1. triclinic CuAg<sub>3</sub>Zn<sub>2</sub>Si<sub>2</sub>S<sub>8</sub> (P1, no. 1), uniaxially strained by +2% along [010]: B1WC theoretical bandgap 2.39 eV
2. YLu2TaO7 (Cmcm), +2.25% biaxial strain in the (001) plane: HSE06 theoretical smallest direct gap 4.997 eV, strain energy per atom 12.17 meV atom⁻¹, ⟨σ<sub>∥</sub>⟩ (tension positive) 6.387 GPa